Simulation summary

r²SCAN predicts that YPt2Ga3 (P6/mmm) has a zz component of the Y electric-field-gradient tensor in its principal axis system of 8.78 ×10²¹ V/m², a (Vxx − Vyy)/Vzz at the Y site of 0.00, a zz component of the Ga electric-field-gradient tensor in its principal axis system of -7.73 ×10²¹ V/m², a (Vxx − Vyy)/Vzz at the Ga site of 0.35, an abs(CQ) for Ga of 32.0 MHz and a maximum gallium nuclear quadrupole resonance (NQR) frequency of 16.3 MHz. r2SCAN+U gives NaPuVBr6 (P-31c) a zz component of the Na electric-field-gradient tensor in its principal axis system of -0.087 ×10²¹ V/m², a (Vxx − Vyy)/Vzz at the Na site of 0.39, an abs(CQ) for Na of 0.218 MHz, a maximum sodium nuclear quadrupole resonance (NQR) frequency of 0.112 MHz, a zz component of the V electric-field-gradient tensor in its principal axis system of -0.28 ×10²¹ V/m² and a (Vxx − Vyy)/Vzz at the V site of 0.46.